DFT results

At the ωB97X-D3(BJ) level, gas-phase H₂S activation by PtCl₂(CO) through oxidative addition to yield PtH(SH)Cl₂(CO) shows a Pt Hirshfeld charge (first reactant) of 0.41 e, a d(S–H) of the reacting bond in the second reactant of 1.34 Å, a Mayer's bond order for the reacting sulfur-hydrogen bond in the second-listed reactant of 0.99 and a net atomic charge of S in the second reactant from Hirshfeld analysis of -0.13 e.